[PBEsol on HSE06 geometries] bixbyite In₂O₃, Ag_In defect, charge -1, spin 1/2, on the In site with 6 O at a mean 2.19 Å, about C2 symmetry, nucleus: In with 6 O at 2.15 to 2.23 Å, 3.34 Å from the atom with the most spin, mean of 2 alike: NQCC of ¹¹⁵In = -99.8 MHz, Voronoi atomic spin population ρ = -0.001 electrons